First-principles data

When Cd4Zn2SSe5 (space group P3m1) is calculated with PET-OMat-S (machine-learned potential), the E_form is -0.6 eV per atom.
We ran DFT-HSE06 on Ti3Ta (space group Cmcm) and found that its D(E) averaged from about 0.2 eV below to about 0.2 eV above E_F is 0.574 states/eV per atom.